Calculated properties

With r2SCAN, we obtain for actinium aluminum phosphide (Ac2AlP3) (#62) a density of 6.16 g/cm³, an energy above competing phases of 11 meV/atom and a cohesive energy of 4.87 eV/atom.

With r2SCAN, we obtain for NaBaAlWO6 (F-43m) a density of 6.68 g/cm³, an energy above competing phases of 83 meV/atom and a cohesive energy of 5.93 eV/atom.

Calculations on cesium rubidium lithium telluride (Cs3RbLi3Te3) (#129) with r2SCAN+rVV10 yield a density of 3.76 g/cm³, an energy above competing phases of 17 meV/atom, a cohesive energy of 2.68 eV/atom and a states at Fermi level of 0.11 per eV per atom.

With r2SCAN, we obtain for Ca2GaTaO6 (P21/c) a density of 6.18 g/cm³, an energy above competing phases of -18 meV/atom and a cohesive energy of 6.25 eV/atom.

With r2SCAN, we obtain for Li2IrO3 (C2/m) a density of 7.86 g/cm³ and an energy above competing phases of 20 meV/atom.

With r2SCAN, we obtain for strontium cerium ruthenium oxide (Sr2CeRuO6) (#14) a density of 6.05 g/cm³, an energy above competing phases of 33 meV/atom and a cohesive energy of 5.82 eV/atom.

With r2SCAN+rVV10, we obtain for V2O5 (Fdd2) a density of 2.70 g/cm³, an energy above competing phases of 83 meV/atom and a cohesive energy of 5.87 eV/atom. Measurements on V2O5 (Pmmn) find a density of 3.357 g/cm³ and a cohesive energy of 5.6292 eV per atom (0 K).

Calculations on GeSi3 (P-4m2) with r2SCAN yield a density of 3.14 g/cm³, an energy above competing phases of 8 meV/atom and a cohesive energy of 4.46 eV/atom.

Calculations on titanium tungsten oxide (Ti13W2O32) (#5) with r2SCAN+rVV10 yield a density of 4.58 g/cm³, an energy above competing phases of 35 meV/atom and a cohesive energy of 6.82 eV/atom.

With r2SCAN, we obtain for HfGeO4 (I-4) a density of 8.40 g/cm³ and a cohesive energy of 6.37 eV/atom.

With r2SCAN, we obtain for thallium lutetium tungsten oxide (TlLuW2O8) (#15) a density of 9.27 g/cm³, an energy above competing phases of -34 meV/atom and a cohesive energy of 6.33 eV/atom.

With LDA, we obtain for MgRhCd (Cmcm) a density of 8.39 g/cm³ and a states at Fermi level of 0.29 per eV per atom.

With r2SCAN, we obtain for Ag5Fe4Ga3Se12 (I-4) a density of 5.47 g/cm³, an energy above competing phases of 45 meV/atom, a cohesive energy of 3.40 eV/atom and a states at Fermi level of 0.27 per eV per atom.

Calculations on ordered Cd0.6Zn0.4Te0.2Se0.8 (#44) with r2SCAN+rVV10 yield a density of 5.64 g/cm³, an energy above competing phases of 29 meV/atom and a cohesive energy of 2.76 eV/atom.

Calculations on calcium bismuth chromium oxide (Ca3Bi4Cr2O19) (#148) with r2SCAN+rVV10 yield a density of 5.00 g/cm³, an energy above competing phases of 100 meV/atom and a cohesive energy of 4.56 eV/atom.

With r2SCAN+rVV10, we obtain for ordered Hg0.25Zn0.75 (#194) a density of 9.81 g/cm³, an energy above competing phases of 83 meV/atom, a cohesive energy of 1.37 eV/atom and a states at Fermi level of 0.23 per eV per atom.

With r2SCAN, we obtain for hafnium tungsten nitride (HfW2N4) (#60) a density of 12.73 g/cm³, an energy above competing phases of -163 meV/atom and a cohesive energy of 7.07 eV/atom.

With r2SCAN+rVV10, we obtain for ZrSnO3 (R-3) a density of 4.97 g/cm³, an energy above competing phases of 165 meV/atom and a cohesive energy of 6.30 eV/atom.

Calculations on intermetallic Hf4ReZn3 (#47) with PBEsol yield a density of 13.13 g/cm³ and a states at Fermi level of 0.56 per eV per atom.

With r2SCAN+rVV10, we obtain for Al3SbTe3 (#31) a density of 4.49 g/cm³, an energy above competing phases of 36 meV/atom and a cohesive energy of 3.47 eV/atom.

With r2SCAN, we obtain for rubidium hafnium nitride (RbHf4N5) (#187) a density of 10.79 g/cm³, an energy above competing phases of 106 meV/atom, a cohesive energy of 6.61 eV/atom and a states at Fermi level of 0.18 per eV per atom.

Calculations on KBaLaSiO5 (#46) with r2SCAN yield a density of 5.00 g/cm³, an energy above competing phases of 61 meV/atom and a cohesive energy of 5.94 eV/atom.

Calculations on intermetallic VRuPd (#129) with r2SCAN yield a density of 10.23 g/cm³, an energy above competing phases of 135 meV/atom, a cohesive energy of 5.18 eV/atom and a states at Fermi level of 1.01 per eV per atom.

With r2SCAN, we obtain for GeNb2Mo2S8 (#64) a density of 4.63 g/cm³, an energy above competing phases of 21 meV/atom and a cohesive energy of 4.98 eV/atom.